crystal	space group	system	theory	remark	result
amorphous In-Ga-Zn oxide (In:Ga:Zn = 5:1:3)	-	metal with a share of the trapped electrons at interstitial H (charge -1; with two electrons trapped on metals)	r²SCAN ΔSCF	not checked against measurements; a learned potential made the glass; without the cell's charged background, about 0.2 eV higher per unit of positive charge; most sites may ionize in a larger cell; some sites aren't minima in HSE06; most sites include a lasting rearrangement of the glass; most sites are probably less stable than at charge +1	ΔE$_B$(In 3d) relative to the In average in the defect-free film (mean of 21 sites where the atom is In) -0.36 eV; min. ΔBE(In 3d) (21 In sites, vs. mean In BE of the defect-free film) -0.85 eV; XPS binding-energy shift of In 3d from the indium average in the defect-free film (highest value among 21 sites where the probed atom is In) 0.08 eV; In 3d ⟨ΔE$_b$⟩ over the 4 sites with bonds to 3 O (zero at the mean In binding energy of the film without defects) -0.35 eV; In 3d ⟨ΔE$_b$⟩ over the 12 sites with bonds to 4 O (zero at the mean In binding energy of the film without defects) -0.38 eV; In 3d ⟨ΔE$_b$⟩ over the 5 sites with bonds to 5 O (zero at the mean In binding energy of the film without defects) -0.30 eV
aqueous-phase water attack that breaks the Si-O bond of the Si oxynitride model cluster Si(NH$_2$)(OH)$_2$-OSiH$_3$	-	3 further explicit waters, in pure water, associative path	ωB97M-V/SMD//B3LYP-D4	this method missed its lab check	ΔG$_{RC}$ relative to isolated reactants (T = 25 °C) 10.1 kJ/mol; ΔG$_{TS1}$ vs. isolated reactants (Si–O bond making plus 2 H transfers, T = 25 °C) 56.1 kJ/mol; Gibbs free energy of the intermediate (adduct) relative to the separated reactants at 25 °C -10.8 kJ/mol; G(TS2) − G(separated reactants) for the Si–O bond-breaking step at 25 °C 59.7 kJ/mol; Gibbs free energy of the product complex relative to the separated reactants at 25 °C 10.3 kJ/mol
Ir	Fm$\bar{3}$m	in compression along [111], other stresses relaxed	r2SCAN	not checked against measurements; in r2SCAN an instability sets in before the peak	ideal compressive strength σ$_c$ (first local maximum in true stress) 105.5 GPa; engineering compression strain ε$_{peak}$ corresponding to the peak stress 14.5 %; ideal strength normalized by Young's modulus 0.157
Si(OH)$_3$–NHBH$_2$ + H2O (aqueous Si–N cleavage, SiBN cluster model)	-	3 further explicit waters, in pure water, associative path	DLPNO-CCSD(T)/CBS//B3LYP-D4 plus ωB97M-V/SMD solvation	this method missed its lab check; in ωB97M-V/SMD it lies below a neighboring minimum, so is no barrier from that side	ΔG$_{TS1}$ vs. isolated reactants (Si–O bond making plus 2 H transfers, T = 25 °C) 103.3 kJ/mol
single gas-phase pair of neutral Cd and W atoms	-	lowest electronic state found, relative to the separate atoms	scalar-relativistic r²SCAN	not checked against measurements	two-body interaction energy at 0.4 Å separation 7929.3 eV; two-body interaction energy at 0.45 Å separation 5470.6 eV; two-body interaction energy at 0.5 Å separation 3875.5 eV; two-body interaction energy at 0.6 Å separation 2099.9 eV; two-body interaction energy at 0.7 Å separation 1202.6 eV; two-body interaction energy at 0.8 Å separation 703.7 eV
bare NiSi(010), in the setting Pnma, whose b is the shortest axis	-	intact adsorbed EtOH, coverage 0.89 per nm²	r²SCAN on r²SCAN+rVV10 geometries	the thin slab distorts; the surface is metastable, as it has a lower form	work function of the adsorbate-covered surface 3.92 eV
perfect crystal of bcc Mo	-	pulled normal to (111) at 0 K with the lateral lattice held and no shear, in its smallest cell, which allows no slip, tension positive	PBEsol	-	σ$_{nn}$(ε = 18%) 39.3 GPa; σ$_{nn}$(ε = 21%) 41.7 GPa; σ$_{nn}$(ε = 24%) 43.7 GPa; σ$_{nn}$(ε = 27%) 45.2 GPa; σ$_{nn}$(ε = 30%) 45.9 GPa; σ$_{nn}$(ε = 31.5%) 45.9 GPa
Ti at the Σ3 (112) symmetric tilt boundary with a [1$\bar{1}$0] tilt axis in fcc copper	-	substituting for Cu, 3.19 solute atoms per nm²	r2SCAN	-	minimum Ti-Cu internuclear distance 2.47 angstrom; Bader charge q$_B$ of the Ti impurity 1.42 e; Δδ$_n$ (normal expansion, relative to clean GB) 0.20 angstrom